Computed values

Ag2CaCl6Sn (space group R3) was studied in HSE06, where its theoretical Eg equals 4.35 eV.

Within PBEsol, LaMg2O2Sc3Zr2 (space group Fmmm) is found to have an electronic density of states near the Fermi level (within about 0.4 eV) of 0.648 states/eV per atom, an arithmetic mean of the Voigt and Reuss shear moduli of 55.64 GPa, an isotropic Young's modulus in the Voigt–Reuss–Hill (VRH) scheme of 139.2 GPa, a highest Γ-point phonon frequency of the simulation cell of 460.3 1/cm, an isotropic Poisson ratio (VRH) of 0.251 and a longitudinal sound velocity vl (polycrystalline) of 5.921 km/s.

Al7GeSr2 (space group P-4m2) was studied in SevenNet-0 (machine-learned potential), where its average volume per atom equals 22.3 Å3/atom.

AlAs2Ga (space group Pmm2) was studied in PET-MAD-S 1.6 (machine-learned potential), where its mean phonon thermal conductivity κph at a temperature of 300 K equals 29.34 W/m·K and its κl,avg (300 K, no isotope scattering) equals 29.70 W/m·K. In experiments on Al0.5Ga0.5As (alloy, F-43m), the thermal conductivity is 11 W/(m K) (alloy).

Within r2SCAN+D3(BJ), As2TeZn (space group R3m) is found to have a hole effective mass (harmonic mean over directions) of 0.259 mₑ.

Within LDA+SOC, Ta2NbRu (space group Fm-3m) is found to have a theoretical Eg of 0.00 eV.

Zr3SeS (space group Cmcm) was studied in LDA (remark: doubtful: it includes the strain energy of another functional's geometry), where its enthalpy of formation equals -1.27 eV/atom.

Within optB88-vdW, ReSSe (space group P-3m1) is found to have an electronic density of states near the Fermi level (within about 0.2 eV) of 0.685 states/eV per atom.

Within r2SCAN, B6Nb2W (space group R-3m) (remark: doubtful: the cell and its end members may not have kept one structure) is found to have a mixing energy relative to NbB2 and WB2 in the P6/mmm structure of -2.806 meV atom⁻¹.

Within HSE06, BaO8Ta2Ti (space group C2/m) is found to have a ρ_calc of 5.496 g/cc, a mean nearest-neighbour distance of 1.919 angstrom, a unit-cell edge length a of 9.163 angstrom, a unit-cell parameter b of 5.854 angstrom, a c-axis lattice parameter of 7.606 angstrom and a conventional unit cell angle β of 91.01 degrees.

Within r2SCAN, La2PtAu (space group P4/mmm) is found to have an enthalpy of formation of -0.99 eV/atom.

HgPSb (space group R3m) (in the unit cell of HgAsP) was studied in HSE06, where its theoretical Eg equals 0.00 eV.

Within r2SCAN, GeHfO8Sn2 (space group Pmmm) is found to have a lowest Γ-point phonon frequency excluding acoustic modes (imaginary reported as negative) of 75.39 1/cm, a mean phonon thermal conductivity κph at a temperature of 300 K of 18.96 W/m·K and a κl,avg (300 K, no isotope scattering) of 19.29 W/m·K.

Ba2O6PbPt2Sr (space group Cm) ((010) plane strained biaxially by +0.8%) was studied in r2SCAN, where its theoretical Eg equals 0.72 eV.

KScSe2 (space group R3m) was studied in HSE06+BSE, where its binding energy of the lowest Q = 0 exciton equals 0.439 eV and its optical gap (lowest bright exciton) equals 2.575 eV.

Within PBEsol, WHfMoO6 (space group P312) is found to have a spin polarisation near the Fermi level of -44.27 %.